Crystal; Space group; Method; Computed least direct gap [eV]
CoCl₂·2H₂O; Immm; DFT-PBE; 0.77